## CoLa8NiRh2 in Cmmm
DFT (r2SCAN) results
Re(ε) at 633 nm: -5.6
imaginary part of the dielectric function at 633 nm: 16